DFT results

Task: estimate the BEEF-vdW result for ScHf5 (P-62m, #189).
Answer: density ρ 11.48 g/cm³, formation energy ΔE_cp relative to the most competing phases -6 meV/atom and DOS(E_F) 0.66 per eV per atom

Task: estimate the r2SCAN+D4 result for ZnC4N2H14Br4 (P21/c, #14).
Answer: atomic volume 11.3 Å³/atom

Q: What does DFT-LDA give for NdPt3 (Pm-3m, #221)?
A: The formation energy per atom is -0.83 eV/atom.

Task: estimate the r2SCAN+U result for LiBa4CuO4(CO3)2 (I-42m).
Answer: rigidity modulus 37 GPa and Young's modulus (Y) 95 GPa